- amorphous Ti0.50Si0.50 contact on Si (wide sample 5) with As in place of the Si atom at site 11 in the film (adjacent to 4 Ti and 3 Si): a tunnelling model on HSE06 with spin–orbit coupling log10 of the contact resistivity in Ω cm² -8.96
- indium replacing silicon at site 1 (surrounded by 1 Ti and 4 Si) in atomic plane 1 of sample 10 of an amorphous Ti0.50Si0.50 contact on silicon: a tunnelling model on HSE06 with spin–orbit coupling log10 of the contact resistivity in Ω cm² -8.15
- B for Si in plane 3 (site 1, with 4 Si as neighbours) at a contact of amorphous Ti0.50Si0.50 on Si, wide sample 1: a tunnelling model on r²SCAN (our DFT code, on VASP's structure) log10 of the contact resistivity in Ω cm² -8.78
- P-on-Si defect in atomic layer 4 (site 7, next to 4 Si atoms) of the Si/amorphous Ti0.50Si0.50 junction, wide sample 5: a tunnelling model on HSE06 with spin–orbit coupling log10 of the contact resistivity in Ω cm² -9.36
- boron replacing silicon at site 3 (surrounded by 3 Co and 2 Si) in atomic plane 1 of sample 4 of an amorphous Co0.50Si0.50 contact on silicon: a tunnelling model on r²SCAN (our DFT code, on VASP's structure) log10 of the contact resistivity in Ω cm² -9.20
- amorphous Ti0.50(Si,Ge)0.50 contact to Si0.5Ge0.5 with Si replaced by P at film site 3 (sample 17, neighbouring atoms 3 Ti, 1 Ge and 2 Si): a tunnelling model on HSE06 with spin–orbit coupling log10 of the contact resistivity in Ω cm² -8.79